| Crystal | Case | Functional | Remark | Transition level above valence band of amorphous In3GaZn2O8 (+2/+1) [eV] |
|---|---|---|---|---|
| Al on In's site near the interface of amorphous Al2O3 on amorphous In3GaZn2O8 | 2.3 Å into the amorphous In3GaZn2O8 from interface 1, at a site bonded to 5 O | DFT-r2SCAN | one site in one model; a metastable level in HSE06; the glass itself may hold the carrier; involves a charge at which the stack's own anions bond to each other; the same calculation in HSE06 missed its lab check | 0.00 |